Calculated properties

compound & case & functional & remark & result \\
\hline
beta-gallium oxide & palladium dopant on a gallium site (PdGa), charge 0, spin 1/2, on the Ga site with 6 O at a mean 2.00 Å, about C1 symmetry, nucleus: O with 2 Ga at 1.81 to 1.89 Å and 1 Pd at 2.17 Å, 2.17 Å from the atom with the most spin & r²SCAN on HSE06 geometries & - & eQV_zz/h at the ¹⁷O nucleus 4.87 MHz; Voronoi atomic spin population ρ 0.162 electrons \\
gas-phase protolysis Ru(CH2CHCH2)2(cod) + HI → Ru(CH2CHCH2)(cod)I + CH3CHCH2 & cod: 1,5-cyclooctadiene & transition-state theory with Eckart tunneling on PW6B95-D3(BJ)//ωB97X-D3(BJ) & the same calculation in ωB97M-V missed its lab check on rates & log10 k at 100 °C (high-pressure limit, k in cm³ molecule⁻¹ s⁻¹) -18.2; log10 k at 200 °C (high-pressure limit, k in cm³ molecule⁻¹ s⁻¹) -17.3; log10 k at 300 °C (high-pressure limit, k in cm³ molecule⁻¹ s⁻¹) -16.6; log10 k at 400 °C (high-pressure limit, k in cm³ molecule⁻¹ s⁻¹) -16.2 \\